Q: What does SevenNet-l3i5 (machine-learned potential) give for FeNi2 (#139)?
A: The formation energy is -0.06 eV per atom.

Task: estimate the MACE-MPA-0 (machine-learned potential) result for Mn2Rh2SbPb3 (Pm).
Answer: formation energy -0.01 eV per atom

Task: estimate the r2SCAN meta-GGA result for ordered Ga0.75Al0.25N (#6) (Pm-type order, 38% pairs of dissimilar atoms) (remark: doubtful: it includes the strain energy of another functional's geometry).
Answer: formation energy -0.85 eV per atom

Task: estimate the DFT (PBEsol) result for L11 CuPt (R-3m) (remark: doubtful: it includes the strain energy of another functional's geometry).
Answer: formation energy -0.13 eV per atom

Q: What does PET-OMat-S+D3(BJ) (machine-learned potential) give for Y2ScInN4 (R3m)?
A: The formation energy is -1.44 eV per atom.

Task: estimate the PET-OMAD-S (machine-learned potential) result for Nb4Ta2C3 (#12).
Answer: formation energy -0.58 eV per atom

Task: estimate the r2SCAN+D3(BJ) result for NbPtTe4 (#10).
Answer: formation energy -0.33 eV per atom

Q: What does PET-MAD-S 1.6 (machine-learned potential) give for HfTa (#8)?
A: The formation energy is 0.10 eV per atom.

Q: What does DFT (PBEsol) give for Ta3NbCN3 (#8)?
A: The formation energy is -0.67 eV per atom.

Task: estimate the revPBE result for Zr3VTi4Si8 (#25).
Answer: formation energy -0.46 eV per atom

Q: What does DFT (PBE) give for Ga6BSi2 (P-62m)?
A: The formation energy is 0.33 eV per atom.

Q: What does PET-OMat-S (machine-learned potential) give for HfCoNiSi2 (#119)?
A: The formation energy is -0.73 eV per atom.

Q: What does DFT (PBEsol) give for BaSrNb2O6 (#225) (remark: doubtful: it includes the strain energy of another functional's geometry)?
A: The formation energy is -2.88 eV per atom.

Q: What does SevenNet-l3i5+D3(BJ) (machine-learned potential) give for ordered Sn0.5Ge0.5O2 (#216)?
A: The formation energy is -1.34 eV per atom.

Q: What does DFT-LDA give for Pd2Ni5 (#12) (spin-polarized, FM) (remark: doubtful: it includes the strain energy of another functional's geometry)?
A: The formation energy is 0.06 eV per atom.

Task: estimate the SevenNet-l3i5 (machine-learned potential) result for Pb2TiSnO6 (#25).
Answer: formation energy -1.84 eV per atom